Calculated properties

Q: What does rev-vdW-DF2 give for IrCl3 on the (111) surface of iridium precovered with 7.8 chlorine atoms per nm² (surface cell area 1.03 nm²) (remark: the layer rearranges into a higher form than its reference, and a lower one may exist; an adsorbed state may be short-lived; the search may have missed a lower arrangement of the layer)?
A: The sum of net atomic Bader charges over the adsorbate is -0.30 e, the change in work function due to adsorption is 0.19 eV and the highest adsorbate normal-mode frequency (harmonic approximation) is 347 cm⁻¹.

Q: What does rev-vdW-DF2 give for Ti(CH3CH(CH3)O)4 adsorbed on Si-terminated C54-TiSi2(111) precovered with 7.7 Cl per nm² (surface cell area 1.82 nm²) (remark: the surface itself rearranges; an adsorbed state may be short-lived; may include a further rebuilding of the surface)?
A: The sum of net atomic Bader charges over the adsorbate is 0.01 e, the change in work function due to adsorption is 0.14 eV and the highest adsorbate normal-mode frequency (harmonic approximation) is 3023 cm⁻¹.

Q: What does r²SCAN+rVV10 give for SiH3(NMe2) adsorbed on bare diamond(100), with symmetric dimers (2×1) (molecularly adsorbed at 0.99 per nm²) (remark: a lower magnetic state wasn't used; at best metastable, as a reacted form is lower in r2SCAN+rVV10)?
A: The adsorbate charge state from Bader charge analysis (net charge, electron gain negative) is 0.08 e and the vacuum level shift upon adsorption is -0.56 eV.

Q: What does rev-vdW-DF2 give for NO adsorbed on the Mo(110) surface with 2.3 preadsorbed acetylacetonate ligands per nm² (1.75 nm² cell, acac: acetylacetonate) (remark: the layer has a lower arrangement that the search missed)?
A: The sum of net atomic Bader charges over the adsorbate is -1.42 e, the change in work function due to adsorption is 0.05 eV and the highest adsorbate normal-mode frequency (harmonic approximation) is 720 cm⁻¹.

Task: estimate the rev-vdW-DF2 result for CH3* on Al/Rh-terminated RhAl(110) precovered with 3.0 CH2CHCH2/nm² (surface cell area 1.01 nm²).
Answer: sum of net atomic Bader charges over the adsorbate -0.26 e, change in work function due to adsorption -0.02 eV and highest adsorbate normal-mode frequency (harmonic approximation) 3020 cm⁻¹

Q: What does rev-vdW-DF2 give for HfCp(NH)Cl3 adsorbed on Hf/N-terminated HfN(100)?
A: The sum of net atomic Bader charges over the adsorbate is -1.42 e, the adsorbate-induced work function change, one adsorbate per 1.54 nm² is 0.18 eV and the highest adsorbate normal-mode frequency (harmonic approximation) is 3420 cm⁻¹.

Task: estimate the rev-vdW-DF2 result for the Rh(acac)(CO)2 adsorbate on rhodium (211) with an O precoverage of 7.9 per nm² (1.78 nm² cell, acac: acetylacetonate) (remark: the surface itself rearranges).
Answer: sum of net atomic Bader charges over the adsorbate 0.38 e, change in work function due to adsorption -0.80 eV and highest adsorbate normal-mode frequency (harmonic approximation) 3068 cm⁻¹

Q: What does rev-vdW-DF2 give for atomic Cl adsorbed on Co/Si-terminated CoSi(100) precovered with 1.9 (EtCp) per nm² (1.56 nm² cell)?
A: The sum of net atomic Bader charges over the adsorbate is -0.58 e, the change in work function due to adsorption is 0.27 eV and the highest adsorbate normal-mode frequency (harmonic approximation) is 250 cm⁻¹.

Q: What does r²SCAN+rVV10 give for WF6 adsorbed on an α-cristobalite SiO2(101) slab carrying 4.9 NH2 per nm² (molecularly adsorbed at 0.61 per nm²) (remark: the surface is metastable, as it has a lower form)?
A: The adsorbate charge state from Bader charge analysis (net charge, electron gain negative) is -0.29 e and the vacuum level shift upon adsorption is 0.97 eV.

Q: What does rev-vdW-DF2 give for an adsorbed Cl atom on Si-terminated tetragonal WSi2(112) in the presence of preadsorbed O (12.1 atoms nm⁻²) (surface cell area 1.24 nm²) (remark: the surface itself rearranges; the layer rearranges into a higher form than its reference, and a lower one may exist; may include a further rebuilding of the surface)?
A: The sum of net atomic Bader charges over the adsorbate is -0.73 e, the change in work function due to adsorption is -0.31 eV and the highest adsorbate normal-mode frequency (harmonic approximation) is 383 cm⁻¹.

Q: What does r²SCAN+rVV10 give for WF6 adsorbed on the clean m-ZrO2(001) surface (molecularly adsorbed at 0.93 per nm²) (remark: the surface is metastable, as it has a lower form; at best metastable, as a reacted form is lower in r2SCAN+rVV10; a bond of the surface opens)?
A: The adsorbate charge state from Bader charge analysis (net charge, electron gain negative) is -0.64 e and the vacuum level shift upon adsorption is 0.42 eV.

Task: estimate the r²SCAN+rVV10 result for Al(NMe2)3 adsorbed on Si(111), with one H on each top Si atom (molecularly adsorbed at 0.87 per nm²).
Answer: adsorbate charge state from Bader charge analysis (net charge, electron gain negative) 0.01 e and vacuum level shift upon adsorption -0.20 eV